Calculated properties

Crystal  Space group  Theory  Remark  Result
Nb10Si3B3  Fmm2  DFT (r2SCAN)  -  stiffness matrix element C11 421 GPa; stiffness matrix element C12 123 GPa; stiffness matrix element C13 131 GPa; stiffness matrix element C22 397 GPa; stiffness matrix element C23 132 GPa; stiffness matrix element C33 411 GPa
Sc6Zn2Ga  Immm  DFT (r2SCAN)  -  average partial charge on scandium by Bader partitioning 1.08 e; average partial charge on zinc by Bader partitioning -1.96 e; average partial charge on gallium by Bader partitioning -2.56 e
C₆H₅FN₂O₄  Pc  r²SCAN+rVV10  -  average partial charge on carbon by Bader partitioning 1.10 e; average partial charge on hydrogen by Bader partitioning 0.33 e; average partial charge on oxygen by Bader partitioning -1.23 e; average partial charge on nitrogen by Bader partitioning -1.32 e; average partial charge on fluorine by Bader partitioning -0.67 e
Tc2Al  I4/mmm  DFT (r2SCAN)  -  real part of the dielectric function at 633 nm 17; imaginary permittivity ε″ at 633 nm 30
La₂CrC₂  C2/m  DFT (r2SCAN)  -  lanthanum 5d occupation number per atom 2.0; lanthanum 4f occupation number per atom 0.2; lanthanum 4f band centre (filled states only, Fermi level at zero) -1.86 eV; chromium 3d occupation number per atom 5.0; chromium 3d band centre (filled states only, Fermi level at zero) -2.07 eV; carbon 2p occupation number per atom 3.2
LaMnFeO5  Pbam  r²SCAN+U  -  mean Bader basin volume V_Bader of La 17.4 Å³; mean Bader basin volume V_Bader of Mn 6.7 Å³; mean Bader basin volume V_Bader of Fe 9.0 Å³; mean Bader basin volume V_Bader of O 12.7 Å³
Tl₆SnBr₈  R3̄  r²SCAN+rVV10 shifted to the HSE06 gap  -  E_onset (direct absorption, α = 1/μm) 3.28 eV; computed E_onset − E_g 0.04 eV; E_onset (direct absorption, α = 10/μm) 3.37 eV; direct optical absorption coefficient α at λ = 589 nm 0.00 per μm; theoretical maximum power conversion efficiency of a 0.5 μm thick solar cell from direct absorption 2.3 %
K₂ZrWN₄  I4̄  DFT (r2SCAN)  -  mean Bader basin volume V_Bader of K 20.7 Å³; mean Bader basin volume V_Bader of Zr 13.4 Å³; mean Bader basin volume V_Bader of W 12.8 Å³; mean Bader basin volume V_Bader of N 20.3 Å³
PdAuSn4  P4/mmm  DFT (r2SCAN)  metallic, and in good metals electrons carry most of the heat  electronic thermal conductivity LσT at 300 K (Wiedemann–Franz) 44 W/(m·K); B/G 7.12; P-wave velocity V_P 3.25 km s⁻¹; shear-wave speed c_s 1.12 km s⁻¹; mean acoustic wave velocity 1.27 km s⁻¹; Debye temperature (Θ_D) 131 K; minimum phonon thermal conductivity 0.37 W/(m·K)
Hf₂NiCu₃  P4mm  DFT (r2SCAN)  -  R at λ = 450 nm 49 %; R at λ = 550 nm 49 %; R at λ = 633 nm 47 %; R at λ = 650 nm 47 %
FrNO2  P3121  DFT (r2SCAN)  -  electron DOS mass m_de 11 m_e; conduction band effective density of states N_c at 300 K 8.8e+20 cm^-3; energy separation to the next conduction band 0.07 eV; m_h 5.2 m_e; density of states effective mass of holes 5.1 m_e; 300 K effective density of valence-band states N_V 2.9e+20 cm^-3
Ti2Mn2RhIrSi2  P-4m2  DFT (r2SCAN)  -  computed E_g^dir 0.55 eV; computed band gap with SOC 0.54 eV